Computed values

compound, system, functional, remark, result
gaseous Cr(CO)5(SMe2)⁻, "doublet, in loosely held pieces, anion of: pentacarbonyl(dimethyl sulfide)chromium", ωB97X-D3(BJ), -, stockholder (Hirshfeld) charge on Cr 0.14 e; Hirshfeld spin population ρ_spin(Cr) 0.31
gaseous CrO2(OiPr)2, name: diisopropoxodioxochromium, ωB97X-D3(BJ), -, stockholder (Hirshfeld) charge on Cr 0.77 e; partial charge (Hirshfeld) per terminal O on the central Cr -0.30 e; Hirshfeld charge on each isopropoxo ligand -0.08 e
gaseous Cr(C6H6)(CO)2, name: (benzene)dicarbonylchromium, ωB97X-D3(BJ), a ground state's spin is unsure, stockholder (Hirshfeld) charge on Cr 0.25 e; Hirshfeld charge on the benzene ligand -0.01 e; Hirshfeld partial charge on each coordinated CO -0.12 e; Hirshfeld spin population ρ_spin(Cr) 1.82; Hirshfeld spin population on the benzene ligand -0.01; sum of the C and O Hirshfeld spin populations in each carbonyl ligand 0.10